| Formula | Symmetry | System | Functional | Result |
|---|---|---|---|---|
| Hf2Zn | I4/mmm | - | GGA-PBEsol | density of states within about 0.4 eV of the Fermi level 0.736 states/eV per atom |
| LiSmSe2 | R-3m | - | r²SCAN | density of states within about 0.4 eV of the Fermi level 0.623 states/eV per atom; spin polarisation near the Fermi level 88.13 %; largest spin moment on one atom 5.034 μB |
| Zr4C | Pm-3m | - | HSE03 | density of states within about 0.4 eV of the Fermi level 0.998 states/eV per atom |
| Ti2MgZnGa2 | P-6m2 | 1 + 1 superlattice | GGA-PBEsol | formation energy -0.26 eV per atom |